First-principles data

Rh (Fm-3m, cubic), (210) facet, unreconstructed (110) vicinal by LDA on rescaled PBEsol geometries (remark: not checked against measurements) => workfunction 4.97 eV; vs expt.: Rh (Fm-3m): work function = 4.58 eV (effective work function)